a learned potential, on a structure that the potential relaxed and DFT didn't predicts that Sc3ZnH6 (P4/mmm) has a V_MLIP (MLIP-relaxed geometry, not DFT-relaxed) of 9.27 A^3/atom, a ΔEf with both energy and relaxation from an ML potential instead of DFT of -0.433 eV per atom and an energy relative to competing phases from a machine-learning potential, on a geometry optimized with the potential but not with DFT of 209 meV atom⁻¹. Boltzmann equation in r²SCAN gives YAgTe2 (P3m1) (temperature: 300) an average lattice thermal conductivity at room temperature from the Boltzmann transport equation with r2SCAN of 0.96 W m-1 K-1, a κ_lat along the lowest-conductivity axis (T = 300 K, BTE, r²SCAN) of 0.70 W m-1 K-1, a r2SCAN Boltzmann-transport lattice thermal conductivity anisotropy (highest/lowest direction) at room temperature of 1.56, a r2SCAN Boltzmann-equation mean phonon linewidth relative to frequency at room temperature of 6.05 % and a ratio of coherence conductivity κc to total lattice thermal conductivity κL at room temperature (BTE with the r2SCAN functional) of 12.02 %. r²SCAN+rVV10 predicts that VO(PO4) (#85) has a total magnetic moment per atom of 0.00 μ_B/atom. AMSET without the carriers' screening of phonons (r²SCAN's bands fitted to HSE06's, with spin-orbit coupling) gives α-As2Te3 (C2/m) (temperature: 600, bands: hse06, carriers: electrons, doping: 19) a Fröhlich scattering rate for electrons in the pristine material at 600 K of 62.9 per ps and a thermoelectric power from AMSET for 10¹⁹ electrons/cm³ at 600 K of -304 μV/K.